DFT results

WMo2S2Se4 (Cm), freestanding sheet, 1L nanosheet by PBE+D3(BJ) → mean distance to the nearest neighbour 2.472 Å, height between the outermost atoms 3.384 Å, lattice constant a 3.243 Å, lattice constant b 16.82 Å
TaMo (Cmmm), (100)-oriented surface, 4.9 Å thin film by DFT (PBE) → mean distance to the nearest neighbour 2.655 Å, distance between the film's outermost nuclei 2.900 Å, shortest distance between two atoms 2.640 Å
MoCrO4 (Cmmm), (100)-oriented surface, 13.0 Å thin film by DFT (PBE) (remark: not the ground state) → mean distance to the nearest neighbour 1.891 Å, distance between the film's outermost nuclei 12.55 Å, shortest distance between two atoms 1.796 Å
TaW (Cmmm), (010)-oriented surface, 13.9 Å thin film by DFT (PBE) → mean distance to the nearest neighbour 2.760 Å, distance between the film's outermost nuclei 11.58 Å, shortest distance between two atoms 2.702 Å
Co2Si-type dinickel germanide, (001)-oriented surface, 10.9 Å thin film by DFT (PBE) → mean distance to the nearest neighbour 2.393 Å, distance between the film's outermost nuclei 9.651 Å, shortest distance between two atoms 2.257 Å
In2GaAs3 (Imm2), (010)-oriented surface, 12.6 Å thin film by DFT (PBEsol) → mean distance to the nearest neighbour 2.522 Å, distance between the film's outermost nuclei 10.86 Å, shortest distance between two atoms 2.461 Å
Mo2TeS3 (Cm), sheet, 2 layers by PBE+D3(BJ) → mean distance to the nearest neighbour 2.450 Å, height between the outermost atoms 9.882 Å, mean spacing of the layers 6.380 Å
ordered Cs0.5Rb0.5F (R-3m), (11-20)-oriented surface, 4.2 Å thin film by DFT (PBE) → mean distance to the nearest neighbour 2.671 Å, distance between the film's outermost nuclei 2.239 Å, shortest distance between two atoms 2.640 Å
Hf2TiCN2 (I4/mmm), (110)-oriented surface, 8.9 Å thin film by DFT (PBE) → mean distance to the nearest neighbour 2.143 Å, distance between the film's outermost nuclei 6.776 Å, shortest distance between two atoms 2.030 Å
BaSrF4 (R-3m), (11-20) surface, 8.6 Å film by DFT (PBE) → mean distance to the nearest neighbour 2.507 Å, distance between the film's outermost nuclei 6.501 Å, shortest distance between two atoms 2.429 Å
Si3CGe2 (Imm2), (100) surface, 3.6 Å film by DFT (PBE) → mean distance to the nearest neighbour 1.999 Å, distance between the film's outermost nuclei 2.901 Å, shortest distance between two atoms 1.807 Å
anatase hafnium oxide, (001)-oriented surface, 5.3 Å thin film by DFT (PBE) → mean distance to the nearest neighbour 2.072 Å, distance between the film's outermost nuclei 3.675 Å, shortest distance between two atoms 2.062 Å
ilmenite-type zinc metastannate, (0001)-oriented surface, 9.5 Å thin film by DFT (PBE) → mean distance to the nearest neighbour 1.997 Å, distance between the film's outermost nuclei 7.441 Å, shortest distance between two atoms 1.910 Å
TiNbN2 (P3m1), (11-20) surface, 9.6 Å film by DFT (PBE) → mean distance to the nearest neighbour 1.956 Å, distance between the film's outermost nuclei 8.164 Å, shortest distance between two atoms 1.899 Å
WGeSi (Cmmm), (010)-oriented surface, 16.2 Å thin film by DFT (PBE) → mean distance to the nearest neighbour 2.612 Å, distance between the film's outermost nuclei 15.44 Å, shortest distance between two atoms 2.433 Å
GeSi3C3Sn (P3m1), (11-20)-oriented surface, 5.1 Å thin film by DFT (PBE) → mean distance to the nearest neighbour 1.910 Å, distance between the film's outermost nuclei 4.692 Å, shortest distance between two atoms 1.585 Å
Bi2Te2Se (R-3m), freestanding sheet, layer count 2 by PBE+D3(BJ) → mean distance to the nearest neighbour 3.052 Å, height between the outermost atoms 17.18 Å, mean spacing of the layers 9.934 Å
gamma-TaNO, (001)-oriented surface, 6.4 Å thin film by DFT (PBEsol) → mean distance to the nearest neighbour 1.932 Å, distance between the film's outermost nuclei 4.715 Å, shortest distance between two atoms 1.870 Å
CuAuSn (I4/mmm), (001)-oriented surface, 19.4 Å thin film by DFT (PBE) → mean distance to the nearest neighbour 2.743 Å, distance between the film's outermost nuclei 17.13 Å, shortest distance between two atoms 2.683 Å
SnGe2Te3 (Cm), (010)-oriented surface, 8.5 Å thin film by DFT (PBEsol) → mean distance to the nearest neighbour 2.798 Å, distance between the film's outermost nuclei 6.606 Å, shortest distance between two atoms 2.758 Å
CoB (Cmcm), (010) surface, 7.1 Å film by DFT (PBEsol) → mean distance to the nearest neighbour 1.949 Å, distance between the film's outermost nuclei 5.477 Å, shortest distance between two atoms 1.852 Å
ordered W0.5Mo0.5S1.5Se0.5 (Cm), freestanding sheet, 1L nanosheet by r²SCAN+D3(BJ) → mean distance to the nearest neighbour 2.420 Å, height between the outermost atoms 3.268 Å, lattice constant a 3.207 Å, lattice constant b 5.546 Å
NbSnSeS3 (Pm), freestanding sheet, layer count 2 by PBE+D3(BJ) → mean distance to the nearest neighbour 2.497 Å, height between the outermost atoms 8.819 Å, mean spacing of the layers 5.754 Å
Ti2HfCN2 (P-3m1), (10-10)-oriented surface, 5.3 Å thin film by DFT (LDA) → mean distance to the nearest neighbour 1.948 Å, distance between the film's outermost nuclei 4.073 Å, shortest distance between two atoms 1.921 Å
Ta2GaC MAX phase (P63/mmc), (11-20)-oriented surface, 7.7 Å thin film by DFT (PBEsol) → mean distance to the nearest neighbour 2.273 Å, distance between the film's outermost nuclei 6.234 Å, shortest distance between two atoms 2.058 Å
wolframite-type scandium tantalate, (001)-oriented surface, 7.7 Å thin film by DFT (PBE) → mean distance to the nearest neighbour 1.936 Å, distance between the film's outermost nuclei 6.804 Å, shortest distance between two atoms 1.856 Å
CuTiO2 (R-3m), (11-20) surface, 4.4 Å film by DFT (PBEsol) → mean distance to the nearest neighbour 1.874 Å, distance between the film's outermost nuclei 2.849 Å, shortest distance between two atoms 1.791 Å
Si3Ge2C3 (Fmm2), (110) surface, 11.9 Å film by DFT (PBEsol) → mean distance to the nearest neighbour 1.960 Å, distance between the film's outermost nuclei 11.74 Å, shortest distance between two atoms 1.809 Å
GaAl2As3 (I-4m2), (100) surface, 10.0 Å film by DFT (PBEsol) → mean distance to the nearest neighbour 2.447 Å, distance between the film's outermost nuclei 8.527 Å, shortest distance between two atoms 2.424 Å
calcium plumbate (Pbam), (010)-oriented surface, 14.6 Å thin film by DFT (r2SCAN) → mean distance to the nearest neighbour 2.213 Å, distance between the film's outermost nuclei 13.52 Å, shortest distance between two atoms 2.118 Å
InGa2Se2S (Cm), freestanding sheet, layer count 2 by PBE+D3(BJ) → mean distance to the nearest neighbour 2.443 Å, height between the outermost atoms 13.29 Å, mean spacing of the layers 8.046 Å
aluminum arsenide, (10-10)-oriented film, thickness ≈ 14 Å, N substituted for the outermost As by DFT (PBEsol) → mean distance to the nearest neighbour 2.253 Å, height between the outermost atoms 9.957 Å, distance from a replaced site to the nearest atom of the rest of the film 1.814 Å